Computed values

* calcium tin sulfide CaSnS2 (P4/nmm, tetragonal), (001) facet, 11.4 Å film: r²SCAN conduction band minimum below the vacuum level 3.13 eV
* bismuth selenide Bi10Se3 (R-3m, rhombohedral), Se-site Cl (3-fold site), 1 in 12: r²SCAN+D3(BJ) lattice parameter along the a axis 4.417 Å, c-axis length 75.93 Å, mean distance between the dopant and its 3 nearest neighbours 2.972 Å, ΔV/V (per-atom volumes) 0.402 %